Calculated properties

WC run on Pd-Au-In compound PdAuIn4 (P4/mmm) finished: volume = 22.8 Å³ per atom
PET-MAD-S 1.6 (machine-learned potential) run on TiRhPt (P63/mmc) finished: volume = 14.8 Å³ per atom